DFT results

crystal & space group & functional & remark & ΔEf [eV/atom] \\
\hline
Mn2CoS3O3 & Cm, no. 8 & HSE & doubtful: it includes the strain energy of another functional's geometry & -0.73 \\